Simulation summary

BaW2O6 (space group Cmcm), (111) surface by r2SCAN -> surface energy γ 1.04 J/m^2
Heusler LiNi2Ge, (111) face, NSP calculation by r2SCAN -> surface energy γ 1.28 J/m^2
GaAl2Te3 (space group #12) by HSE06 -> computed VBM–CBM gap 1.99 eV
Ca3Ti2Si3O12 (space group #230) by r2SCAN -> atomic volume 11.2 Å³ per atom
ZnGaON (space group #26) by HSE06 -> net spin moment 0.00 μ_B/atom
Sc2Co (space group I4/mcm) by r2SCAN -> largest atom-resolved magnetic moment 0.87 μ_B, J_s 0.00 T, magnitude of the spin polarization at the Fermi level 0.00 %
Cu2ZnIn2S5 (space group #20) by r2SCAN -> B_0 75 GPa
In5As3S3 (space group #25) by HSEsol -> net spin moment 0.00 μ_B/atom
chalcopyrite BeGeP2 by HSE06 -> computed min. direct gap 1.90 eV
Ta2Te9 (space group #2) by r²SCAN+rVV10 -> net spin moment 0.00 μ_B/atom
SrTi2As2O (space group P4/mmm), (001) surface by r2SCAN -> WF 1.70 eV
Ga4GeSb2Te (space group I-42m) by DD-RSH-CAM with spin-orbit coupling -> computed VBM–CBM gap 0.71 eV